Simulation summary

Task: estimate the r²SCAN ΔSCF result for F on the O site in m-ZrO2 (charge +1, on the O site with 3 Zr at 2.05 to 2.16 Å, atom: O with 4 Zr at 2.12 to 2.30 Å, 4.3 Å from the defect) (remark: such values missed their lab check).
Answer: O 1s core-level shift relative to the same site in the perfect crystal 0.40 eV, O 1s core-level binding energy shift relative to the average over O sites in the perfect crystal 0.63 eV, initial-state contribution to the O 1s core-level shift relative to the same site in the perfect crystal 0.37 eV and final-state relaxation contribution to the O 1s BE shift from the perfect-lattice value at the same site 0.03 eV

Q: What does PBEsol give for perovskite SrHfO3 with 1 Y_Hf and 1 Ta_Hf substitutions in 8 formula units (lowest arrangement found, stress-free, space group P-1, pseudocubic axes a ≤ b ≤ c) (remark: the same calculation in PBEsol on the r2SCAN+rVV10 structure missed its lab check)?
A: The optical dielectric constant along the a axis is 4.44, the bb component of the electronic dielectric tensor is 4.46 and the high-frequency dielectric constant along c is 4.47.

Q: What does rev-vdW-DF2 give for the reaction CH3NCH* → CH2NCH* + H* on Ru/Si-terminated CsCl-type RuSi(110) (remark: this method missed its lab check)?
A: The barrier height from the adsorbed reactant to the transition state is 1.23 eV.

Task: estimate the transition-state theory on r²SCAN+rVV10 result for tetrakis(dimethylamido)hafnium adsorbed on Mo(110)-(2×1)-O (0.5 ML, threefold hollow sites) (1.12 nm² cell, gas at 10 Pa) (remark: not checked against measurements; the adsorbed molecule has a nearly broken bond).
Answer: log10(equilibrium coverage) of the molecularly adsorbed species at 250 °C, as a fraction of sites and with reactions neglected 0.0

Task: estimate the RPBE//rev-vdW-DF2 result for the reaction iPr-dad* → 2 CH3CH(CH3)NCH* on Al/Ni-terminated NiAl(110) (iPr-dad: 1,4-diisopropyl-1,4-diazabutadiene).
Answer: barrier height from the adsorbed reactant to the transition state 0.95 eV and TS energy vs. gas-phase reactant 0.96 eV

Q: What does HSE06 on r²SCAN geometries give for an O atom (bonded to 2 In and 1 Ga; 3.61 Å from the defect) at interstitial H (charge +1; as a hydroxyl; nearest metals In at 2.6 Å, In at 2.8 Å, Ga at 2.8 Å, In at 2.9 Å and Ga at 3.1 Å) in amorphous phase of In-Ga-Zn-O with 2:1:1 cation stoichiometry (remark: such values missed their lab check; a learned potential made the glass)?
A: The ¹⁷O QCC (C_Q) is 4.78 MHz.

Q: What does HSE06 ΔSCF on r²SCAN geometries give for a metal with a share of the trapped electrons at interstitial H (charge -1; with two electrons trapped on metals) in amorphous In-Ga-Zn oxide (In:Ga:Zn = 1:1:2) (remark: not checked against measurements; a learned potential made the glass; without the cell's charged background, about 0.2 eV higher per unit of positive charge; some sites may ionize in a larger cell; some sites aren't minima in HSE06; most sites include a lasting rearrangement of the glass; most sites are probably less stable than at charge +1)?
A: The average In 3d binding energy shift for 20 sites occupied by In, with respect to the In average in the defect-free film is -0.50 eV, the lowest In 3d chemical shift from the mean indium binding energy in the defect-free film (20 sites where the atom is indium) is -1.14 eV, the XPS binding-energy shift of In 3d from the indium average in the defect-free film (highest value among 20 sites where the probed atom is In) is 0.01 eV, the In 3d BE shift vs. the defect-free film's In mean (average of the 8 sites with 3 O as bonded neighbors) is -0.46 eV, the In 3d BE shift vs. the defect-free film's In mean (average of the 9 sites with 4 O as bonded neighbors) is -0.54 eV and the In 3d BE shift vs. the defect-free film's In mean (average of the 3 sites with 5 O as bonded neighbors) is -0.50 eV.

Q: What does PBEsol on r²SCAN+rVV10 geometries give for anatase-structured TiO2 ((101) film at -2% biaxial strain, space group C2/m, the ideal anatase cell's axes) (remark: not checked against measurements)?
A: The site-averaged aa component of the Ti Born effective charge tensor is 6.31 e, the average Born effective charge of Ti along the b axis is 6.78 e, the mean Ti Born charge Z* parallel to the c axis is 5.66 e, the site-averaged aa component of the O Born effective charge tensor is -3.16 e, the average Born effective charge of O along the b axis is -3.39 e and the mean O Born charge Z* parallel to the c axis is -2.83 e.

Q: What does a collision-limit estimate on PBE0-D3(BJ) give for the gas-phase reaction InMe(NH2)2 → InMe(NH2) + NH2 (remark: not checked against measurements)?
A: The log₁₀ of the upper-bound high-pressure-limit rate coefficient in s⁻¹ at 200 °C is -14.1, the log₁₀ of the upper-bound high-pressure-limit rate coefficient in s⁻¹ at 300 °C is -8.4 and the log₁₀ of the upper-bound high-pressure-limit rate coefficient in s⁻¹ at 400 °C is -4.4.

Q: What does HSE06-D3(BJ)//r²SCAN+rVV10 give for the reaction N-H* + HfCl4 → N-HfCl3* + HCl at a full inhibitor layer of acetylacetone (enol) (bound by Hacac + NH2* → C5H7O2* + NH3; 3.4 per nm²) on amorphous Si3N4 with 4.3 NH2 and 4.3 NH per nm² (1.16 nm² cell) (remark: not checked against measurements; an unconfirmed saddle; its edge-sharing tetrahedra may be unusually reactive; one patch of a glass that a learned potential made; the slab has a lower form)?
A: The transition-state energy relative to the separated reactants is 1.48 eV, the reaction barrier from the adsorbed state is 2.96 eV and the transition-state energy difference between the inhibited and uninhibited surfaces (inhibited − uninhibited, each at its best site) is 2.97 eV.

Task: estimate the HSE06 result for C on the Mo site in 3R-MoS2 (with the pure elements as reservoirs) (remark: a hybrid suits this metal reservoir poorly; not checked against measurements).
Answer: ΔH_f (E_F = E_VBM + E_g/2) 7.80 eV, thermodynamically stable charge state at E_F = E_VBM + E_g/2 -1 e, defect formation energy at the valence band maximum (q = 0) 8.08 eV, defect formation energy at the valence band maximum (q = -1) 8.47 eV and defect formation energy at the valence band maximum (q = -2) 9.42 eV

Task: estimate the r²SCAN + T-matrix and Boltzmann transport result for Ni on the In site in cubic In2O3 (S6-symmetric In site, charge +1, no free-carrier scattering, 1e20 defects/cm³) (remark: this method missed its lab check on dopants that give free carriers; the defect's scattering is probably a little low; the change in the bonds probably reaches beyond the atoms calculated).
Answer: mean phonon scattering rate at 0.5 THz due solely to defect-induced IFC changes 0.021 ns⁻¹, mean phonon scattering rate at 1 THz due solely to defect-induced IFC changes 0.27 ns⁻¹, mean phonon scattering rate at 1.5 THz due solely to defect-induced IFC changes 1.2 ns⁻¹, mean phonon scattering rate at 2 THz due solely to defect-induced IFC changes 3.6 ns⁻¹, mean phonon scattering rate at 3 THz due solely to defect-induced IFC changes 27 ns⁻¹ and mean phonon scattering rate at 4 THz due solely to defect-induced IFC changes 46 ns⁻¹

Task: estimate the DLPNO-CCSD(T)/CBS//B3LYP-D4 plus ωB97M-V/SMD solvation result for the aqueous-phase reaction of the [BF3-F]⁻ anion with water to break the B-F bond (3 further explicit waters, in pure water, direct path with no adduct) (remark: this method missed its lab check; the change with temperature is unreliable).
Answer: log10 of the pseudo-first-order Eyring rate constant per bond in s⁻¹ at 80 °C in pure water -8.0 and log10 of the pseudo-first-order Eyring rate constant per bond in s⁻¹ at 160 °C in pure water -5.0

Task: estimate the HSE06 result for extra H atom at an interstitial site near the amorphous HfO2/amorphous In3GaZn2O8 interface (1.7 Å into the amorphous HfO2 from interface 1, bonded to 1 O at charge +1, bonded to 1 In + 1 Zn at charge -1, Fermi level at the VBM of amorphous In3GaZn2O8, against H2 molecules) (remark: one site in one model; its depth differs with its charge; not checked against measurements).
Answer: defect formation energy in charge state -1 2.99 eV

Task: estimate the rev-vdW-DF2 result for the band of the antisymmetric deformation of CH3 bonded to C (mixed with the antisymmetric deformation of CH3 bonded to O; 2 modes per cell) at the reacting site after the step O-H* + Si(nPr)(OMe)3 → O-Si(nPr)(OMe)2* + MeOH on OH-terminated α-cristobalite SiO2(101) with 4.9 single Si-OH groups per nm² (1.6 nm² cell) (remark: such values missed their lab check in r2SCAN+rVV10; the product may have lower forms).
Answer: intensity-weighted average harmonic wavenumber 1437 cm⁻¹

Task: estimate the r2SCAN result for Ti substituting for Ta in amorphous Ta36Si14N50 (mean over sites) (remark: a learned potential made the glass).
Answer: net atomic charge of Ti from Bader analysis 1.76 e, Bader volume of Ti 8.3 Å³, Ti magnetic moment 0.0 Bohr magnetons and shortest interatomic distance from Ti 1.97 angstrom

Task: estimate the LAK + Boltzmann transport with a constant mean free path result for Rh2CaSi2 in I4/mmm (r2SCAN structure) (remark: not checked against measurements).
Answer: orbital MR (B ⊥ I, Bλ = 100 T nm, three-axis average) 0.44 %, orbital MR (B ⊥ I, Bλ = 1000 T nm, three-axis average) 15 %, longitudinal orbital magnetoresistance Δρ/ρ at Bℓ = 100 T nm, averaged over three axes 0.15 % and longitudinal orbital magnetoresistance Δρ/ρ at Bℓ = 1000 T nm, averaged over three axes 7.8 %

Task: estimate the LC-ωPBE-D3(BJ)/SMD//B3LYP-D4 with no outer waters result for the aqueous conversion of [Y(H2PO4)(H2O)7]²⁺ (square antiprismatic, singlet, ligand bound by 1 phosphoryl O, protonated at phosphoryl O ×2) to [Y(H2PO4)(H2O)6]²⁺ (capped trigonal prismatic, singlet, ligand bound by 1 phosphoryl O, protonated at phosphoryl O ×2) (balanced by liquid water; ligand, in any protonation state: phosphate) (remark: not checked against measurements).
Answer: ΔG° at 25 °C -2.1 kJ/mol

Q: What does LDA give for tetragonal (P42/nmc) ZrO2 doped with 6.25 at.% Ge (cation basis) (clamped to the polar phase's (111) plane at 0% biaxial strain, in its own lowest orientation, one quasi-random Zr30Ge2O64 cell) (remark: not checked against measurements)?
A: The computed E_gap (counting any defect levels) is 4.09 eV.

Q: What does rev-vdW-DF2//r²SCAN+rVV10 give for Si(100)-(2×1) with one OH and one H on each dimer, all OH on the same side of the dimer row, after replacing 1.7 OH per nm² by Cl (1.18 nm² cell) (remark: r2SCAN+rVV10 missed its lab check on level shifts)?
A: The vacuum potential energy step change from the unmodified surface, relative to the deep-slab potential is 0.60 eV.

Task: estimate the r²SCAN+rVV10 result for SiH2(NEt2)2 adsorbed on hydroxylated bixbyite Y2O3(111), with 3.1 bridging OH per nm² (coverage 0.52 per nm², intact).
Answer: total Bader charge summed over the adsorbate atoms, net of nuclear charge -0.02 e and shift in the local vacuum level above the surface upon adsorption 0.24 eV

Task: estimate the r²SCAN+rVV10 result for the reaction Si (adatom) + Sb (top layer) → Si (top layer) + Sb (adatom) (incorporation of an adatom) on clean Sb-terminated Si(001)-(2×1) (2.36 nm² cell) (remark: includes a rearrangement of the surface; its electronic state is in doubt).
Answer: mean bond length ⟨d(Si–host)⟩ for Si in the first surface layer 2.49 angstrom

Q: What does ωB97M-V with measured sublimation enthalpies give for the reaction Rh(acac)(CO)2(g) + 1/2 BH3(g) → Rh(s) + 1/2 BH2OC(CH3)(CHC(CH3)(O))(g) + 2 CHCOH(g) + 1/2 CO2(g) (acac: acetylacetonate) (remark: this method missed its lab check)?
A: The reaction enthalpy ΔH at T = 298 K is 3.34 eV.

Task: estimate the PBE0-D3(BJ)/SMD//B3LYP-D4 result for the aqueous cleavage of the Si-O bond of Si(OH)3-OSi(OH)3 (a cluster model of SiO2) by HF with H3PO4 (3 further explicit waters, etchant at 1 mol/L, its parts already together, associative path) (remark: this method missed its lab check).
Answer: ΔG_RC relative to isolated reactants (T = 25 °C) 7.0 kJ/mol, ΔG‡(TS1) vs. separated reactants (Si–F formation + H transfer, 25 °C) 54.4 kJ/mol, free energy of intermediate 1 (adduct) at 25 °C with respect to the separated reactants 29.7 kJ/mol, Gibbs energy ΔG of the 2nd intermediate (addition complex) relative to the infinitely separated reactants at 25 °C 30.9 kJ/mol, Gibbs free energy change from the isolated reactants to transition state 3 (silicon–oxygen bond scission) at 25 °C 38.5 kJ/mol and Gibbs free energy change from the separated reactants to the product complex at 25 °C -3.9 kJ/mol

Q: What does r²SCAN+rVV10 give for a Si atom (bonded to 2 N and 2 C) of intact adsorbed SiMe2(NMe2)2 on amorphous Al2O3 surface at a coverage of 7.2 OH per nm² (coverage 0.90 per nm²) (remark: one small patch, and a learned potential made the glass; the surface is metastable, as it has a lower form)?
A: The minimum Si–N bond length is 1.76 angstrom, the Si-N bond length (max) is 1.83 angstrom, the minimum Si–C bond length is 1.84 angstrom, the Si-C bond length (max) is 1.88 angstrom and the height z (z = 0 at the top heavy atom of the adsorbate-free surface) is 1.0 angstrom.

Q: What does r²SCAN+rVV10 give for the polar o-phase of Hf0.5Zr0.5O2 (Pca2₁) (clamped to the polar phase's (001) plane at +1% biaxial strain, in its own lowest orientation, one quasi-random Hf16Zr16O64 cell)?
A: The mean net Bader charge of Hf is 2.73 e, the mean net Bader charge of Zr is 2.69 e and the mean net Bader charge of O is -1.36 e.

Q: What does HSE06 on r²SCAN+rVV10 geometries give for polar orthorhombic (Pca21) HfO2 with Pb on 6.25% of the cation sites and compensating vacancies on 3.12% of the O sites (stress-free, one quasi-random Hf30Pb2O62 cell, uniform polarization reversal with oxygen crossing the cation planes, through Pbcm) (remark: not checked against measurements)?
A: The switching barrier E_b is 170.2 meV per formula unit.

Task: estimate the r2SCAN result for TiAl3-type Ga3Hf (r2SCAN structure).
Answer: average Fermi velocity 9.44 ×10⁵ m/s

Task: estimate the PBE0-D3(BJ)//ωB97X-D3(BJ) result for GeF(NH2)2(g) dissociating to GeF(NH2)(g) and NH2(g) (remark: not checked against measurements).
Answer: BDE at 0 K 1.41 eV

Q: What does rev-vdW-DF2 give for the band of the C-H stretch of CH bonded to three C (4 modes per cell) at the reacting site before the step C-H* + SiMe3(NMe2) → C-SiMe3* + HNMe2 on hydrogen-terminated diamond (111) surface with one H on each surface C (0.9 nm² cell) (remark: not checked against measurements)?
A: The IR intensity per cell with the field normal to the surface is 52 km/mol.

Q: What does PBEsol give for t-Hf0.5Zr0.5O2:Y (P42/nmc) with 6.25% Y on the cation sublattice and 1.56% charge-compensating V_O on the O sublattice (clamped to the polar phase's (111) plane at +1% biaxial strain, in its own lowest orientation, one quasi-random Hf15Zr15Y2O63 cell) (remark: not checked against measurements; the tetragonal cell is distorted, and is tetragonal only on average)?
A: The smallest pseudocubic lattice constant is 5.083 angstrom, the intermediate pseudocubic lattice parameter is 5.102 angstrom and the max(a_pc, b_pc, c_pc) is 5.188 angstrom.

Q: What does rev-vdW-DF2//r²SCAN+rVV10 give for the reaction Zn* + 2 HCl(g) + N2H4(g) → Zn vacancy holding 2 H + ZnCl2(N2H4)(g) at a top Zn atom (originally bonded to 3 O) on bare wurtzite ZnO(10-10) (1.34 nm² cell) (remark: not checked against measurements)?
A: The total reaction energy per atom removed is -2.15 eV.